DFT results

Si4Ge3Sn (Amm2, No. 38), neutral antisite Si on the Sn sublattice, 32-atom supercell / r2SCAN / average outward displacement of the defect's nearest neighbors -0.166 angstrom / largest displacement magnitude among host-lattice atoms 0.178 angstrom
AlCu3Ca2Ge4 (P-4m2, No. 115), neutral O interstitial defect, 30-atom host supercell, chemical potentials taken from the elemental phases / AM05 (remark: doubtful: it includes the strain energy of another functional's geometry) / defect formation energy -2.1 eV
ThBaCs2S4 (P2/m, No. 10), As substitutional on S (next to 1 Th), 6.25% As doping / OFR2 / total magnetization of the cell 1.006 μB / maximum spin magnetic moment on a single atom 0.328 μB
Fe10PtMn (P1, No. 1) / r2SCAN (remark: doubtful: it includes the strain energy of another functional's geometry) / mixing energy relative to MnFe5 and PtFe5 in the Cm structure 138.0 meV per atom
ZnAgY4 (P4/mmm, No. 123) / HSE06 / density of electronic states g(E) within roughly 0.2 eV on either side of the Fermi level 0.809 states/eV per atom
Ti4AlN3 (P63/mmc), Mn substituting for Ti (3-fold site), 12.5% Mn / PBEsol / lattice constant a 2.957 angstrom / c-axis length 22.85 angstrom / average distance from the impurity site to the 3 nearest atoms 1.874 angstrom / change in average atomic volume -2.298 %
MgZn2P2, (11-20) film, about 8 Å thick (on the ordered crystal's own axes), with Cd for the outermost Zn / HISS+SOC / theoretical band gap 1.3 eV
Cu2CaAs2(11-20) (P-3m1, No. 164), film thickness 6.0 Å / HSE06 (remark: doubtful: it includes the strain energy of another functional's geometry) / specific surface energy 0.7 J/m²
FeRu2Ta (Fm-3m, No. 225), neutral antisite Fe on the Ta sublattice, 32-atom host supercell, chemical potentials taken from the elemental phases / r2SCAN / defect formation energy 1.4 eV
Ta4Zr2C5Si (Pm, No. 6), neutral vacant C site (site 4 of 5), 24-atom supercell / r2SCAN / density of electronic states g(E) within roughly 0.4 eV on either side of the Fermi level 0.319 states/eV per atom
Al3As2Sb (Pmn2_1, No. 31) / LDA / volume 24 Å³ per atom
BaCa (P4/nmm), (101) surface, 8.3 Å film / r2SCAN / work function Φ 2.6 eV